Computed values

With r2SCAN meta-GGA, we obtain for CdAsP (C2, monoclinic) an effective mass of electrons of 0.28 m_e.
With AK13, we obtain for SnHf₄O₉ (C2, monoclinic) (remark: doubtful) an effective mass of electrons of 2.37 m_e.
With optPBE-vdW, we obtain for AuAlO₂ (Pna2₁, orthorhombic) an effective mass of electrons of 0.94 m_e.
Calculations on SnHf₂SiO₈ (Immm, orthorhombic) with DFT (PBEsol) yield an effective mass of electrons of 0.39 m_e.
Calculations on CsCd2BO3BrCl (R3) with r2SCAN meta-GGA yield an effective mass of electrons of 0.51 m_e.
Calculations on Na₂LuScSeS₃ (Pm, monoclinic) with r2SCAN meta-GGA (remark: doubtful) yield an effective mass of electrons of 0.67 m_e.
Calculations on Sc2O2Se (P-3m1) with DFT (PBEsol) yield an effective mass of electrons of 0.74 m_e.
With MS0, we obtain for ScGaO3 (R-3c) an effective mass of electrons of 1.42 m_e.